BeHSbSr (space group P3m1, #156), +3% uniaxial strain parallel to [0001] by r²SCAN+rVV10 → theoretical band gap 1.62 eV
Al₅N₂P₃ (space group R3m, #160), -0.8% uniaxial strain parallel to [112̄0] by rev-vdW-DF2 → theoretical band gap 0.00 eV
AlN (space group F-43m), +3.38% shear strain between [110] and [001] by GW (G₀W₀@r²SCAN) → theoretical band gap 4.86 eV; vs experimental value: unstrained AlN (zincblende, F-43m): band gap = 5.34 eV
K₂RbSc₃Se₆ (space group Cm, #8) by HSE06 hybrid DFT → theoretical band gap 2.41 eV